First-principles data

| Compound | Space group | Case | Theory | Remark | Result |
|---|---|---|---|---|---|
| reaction of the F⁻ anion with SiF3–NHCH3 (model compound for SiCN) that cleaves the Si–N linkage in water | - | 3 further explicit waters, etchant at 1 mol/L, associative path | ωB97M-V/SMD//B3LYP-D4 | this method missed its lab check | electronic energy ΔE of transition state 4 (Si–N bond rupture) referenced to the free reactants -113.4 kJ mol⁻¹; electronic energy of the product complex relative to the isolated reactants -159.9 kJ mol⁻¹ |
| amorphous In-Ga-Zn-O (In:Ga:Zn = 1:4:1) | - | O atom (bonded to 3 Ga and 1 Zn at 1.87 to 2.12 Å), defect-free, quenched sample 5 | LAK on r2SCAN geometries | such values missed their lab check; a learned potential made the glass | ¹⁷O quadrupole coupling C_Q (eQV_zz/h) -2.96 MHz |
| bare GaAs(110) | - | surface Ga atom (bonded to 2 As, and to F and N of the adsorbate; 0.2 Å below the adsorbate-free surface's top heavy atom) beside reacted NF3 (split into FN (on As and Ga) and 2 × F (on Ga)), coverage 0.74 per nm² | r2SCAN+rVV10 | other products may be lower | Ga–As bond length 2.43 Å; surface–adsorbate Ga–F bond length 1.77 Å; surface–adsorbate Ga–N bond length 2.02 Å |
| As vacancy with added NH near the interface of Al2O3 on cation-terminated In0.5Ga0.5As(001) | - | 2.0 Å into the In0.5Ga0.5As from interface 1, the upper cation-terminated (001) face of In0.5Ga0.5As against Al2O3 | r²SCAN | one site in one model; one charge is only metastable; the same calculation in HSE06 missed its lab check | thermodynamic charge transition level ε(+1/0) referenced to the In0.5Ga0.5As valence band maximum 1.03 eV; thermodynamic charge transition level ε(+1/-1) referenced to the In0.5Ga0.5As valence band maximum 0.77 eV; thermodynamic charge transition level ε(0/-1) referenced to the In0.5Ga0.5As valence band maximum 0.50 eV |
| protonolysis reaction SiBr2(NH2)2(g) + NH3(g) → SiBr(NH2)3(g) + HBr(g) | - | - | transition-state theory with Eckart tunneling on CCSD(T)//ωB97X-D3(BJ) | the same calculation in ωB97M-V missed its lab check on rates; a lower saddle may exist; its basis overbinds saddles with such heavy atoms, so the barrier is probably too low | log10(k∞/cm³ molecule⁻¹ s⁻¹) at 100 °C -14.4; log10(k∞/cm³ molecule⁻¹ s⁻¹) at 200 °C -14.4; log10(k∞/cm³ molecule⁻¹ s⁻¹) at 300 °C -14.3; log10(k∞/cm³ molecule⁻¹ s⁻¹) at 400 °C -14.2 |
| zinc-blende InP | F-43m | substitutional Ag impurity at the In site, net spin 1 μB at charge -1 and 0 μB at charge -2 | HISS | - | generalised configuration coordinate offset ΔQ between the -1 and -2 charge states 2.44 amu^½ Å; largest shift in atomic position between the relaxed -1 and -2 charge states 0.09 Å |
| initially bare diamond(100), with symmetric dimers (2×1), after adsorbing 19.8 Cl per nm² | - | 1.01 nm² cell | r2SCAN+rVV10 | a rebuilt layer, which a real surface needn't reach; r2SCAN+rVV10's magnetism here may be an artefact; this method missed its lab check on level shifts | Ev of the slab's upper half relative to E_vac -5.27 eV; conduction band minimum of the slab's upper half relative to vacuum -4.47 eV |
| H-Ge(110) surface with each top Ge atom singly terminated | - | etch step (*Ge)(*GeH)2Ge(NH2) + H2O(g) → (*Ge)(*GeH)Ge(NH2)(OH) + *GeH2 (H2O breaking the Ge-Ge chain bond), 1.36 nm² cell | r2SCAN+rVV10 | - | Ge-O distance at the transition state (a bond that the reaction forms) 1.92 Å; Ge-H distance at the transition state (a bond that the reaction forms) 1.77 Å; scissile O–H bond length in the transition structure 1.19 Å; TS bond distance of the Ge–Ge bond cleaved in the reaction 3.62 Å; TS imaginary frequency (lower bound) 583 cm^-1 |
| bare molybdenum (110) substrate | - | band of the rock of CH3 bonded to N (the 2nd highest in wavenumber of 4 such; one mode per cell) at the reacting site before the step NMe2* + H* → HNMe2 (earlier: HNMe2 dissociates at a bond to H), 1.1 nm² cell | PBEsol | not checked against measurements | IIR per cell (E ⊥ surface) 0.0 km/mol |
| the reaction AlCpCl2* → AlCl2* + (Cp)* on Al/Ru-terminated RuAl(110) | - | - | harmonic transition-state theory on rev-vdW-DF2 | this method missed its lab check on barriers; an adsorbate's ring lies on the surface, and has nearly left its metal | log10 of the forward rate coefficient in s⁻¹ at 200 °C 9.0; log10 of the forward rate coefficient in s⁻¹ at 300 °C 9.8; log10 of the forward rate coefficient in s⁻¹ at 400 °C 10.4 |
| dissociation of adsorbed C2H6 into 2 adsorbed CH3 on the Al-terminated NiAl(100) surface | - | - | harmonic transition-state theory on r2SCAN+rVV10//rev-vdW-DF2 | the same calculation in rev-vdW-DF2 missed its lab check on barriers | log10 of the forward rate coefficient in s⁻¹ at 200 °C -7.8; log10 of the forward rate coefficient in s⁻¹ at 300 °C -4.2; log10 of the forward rate coefficient in s⁻¹ at 400 °C -1.6; log10 of the site-normalized backward rate constant in s⁻¹ at unit coverages, 300 °C -14.7; log10 of the reaction probability per gas-surface collision at 300 °C -16.2 |
| amorphous GaZnO_x (Ga/Zn = 2/1) | - | Ga atom (bonded to 4 O; 3.94 Å from the defect) at an O vacancy (charge 0; the missing O was bonded to 2 Ga and 1 Zn; nearest metals Zn at 1.3 Å, Ga at 1.6 Å, Ga at 2.8 Å, Ga at 3.2 Å and Ga at 3.5 Å) | r²SCAN | not checked against measurements; a learned potential made the glass; includes a lasting rearrangement of the glass; with the core hole its sign may differ | Ga 1s binding energy shift in the initial-state approximation, relative to the Ga mean in the pristine film 0.12 eV; initial-state Ga 1s core-level shift (CLS) from the same atom's binding energy in the pristine structure -0.03 eV |